[DFT-r2SCAN] rhombohedral AgPd2Ba in R-3m, #166: volume = 21.3 Å3/atom
[our DFT code (r2SCAN)] (Al, Si)-codoped GeO2 (10^15.3 and 10^17.8 cm⁻³, respectively) grown at 1000 °C with anion share 1 under a hydrogen partial pressure of 10^0 bar and post-annealed at 950 °C (remark: hydrogen from H2 or its compound with the anion, whichever gives it the lower chemical potential): Fermi energy εF at a temperature of 300 K = 0.257 eV, acceptor ionization energy = 0.112 eV, decimal logarithm of the solubility in atoms per cubic centimetre = 20.46, dopant supersaturation = -0.231 eV
[PET-MAD, on a structure that it relaxed and DFT didn't] cubic Ni4ScDy in F-43m, #216, (100)-oriented surface: adsorption energy of atomic nitrogen with the structure optimized and evaluated by a machine-learning potential = -1.67 eV
[G0W0 from r2SCAN] tetragonal ZrGeO4 in I41/a, #88: lowest direct r2SCAN+G0W0 bandgap = 6.48 eV, Eg,dir − Eg (G0W0 on r2SCAN) = 0.15 eV
[DFT-r2SCAN] rhombohedral Hf4NaP5 in R-3m, #166, (0001)-oriented surface: work function = 1.65 eV
[VASP (PBE, half hole)] HO–Si(O)–CH2–Si–NH2 dimer under −1% strain: N(1s) core-electron binding energy shift = -0.59 eV, ΔBE(Si 2p, left atom) = 1.61 eV, Si 2p binding energy shift of the right atom = 0.74 eV
[DFT-r2SCAN] YAg in Pm-3m, (100) surface: specific surface energy = 1.28 J m⁻²
[DFT-r2SCAN] cubic Cs2Mg2S3O12 in P213, #198: magnetic moment = 0.00 μ_B/atom
[DFT-r2SCAN] monoclinic TmNdSiO5 in C2/c, #15 (remark: 4f moments left out): magnetic moment = 0.00 μ_B/atom
[RPBE adsorption energies and vibrations in a desorption rate by detailed balance] Rh3Cu layer on the (111) face of rhodium held at 170 °C: desorption temp. = 499 K
[DFT-PBE] ScNi4Al8 in I4/mmm: magnetic moment = 0.00 μ_B/atom
[DFT-HSE06] monoclinic PbCaCl4 in C2/m, #12: calculated energy band gap = 4.66 eV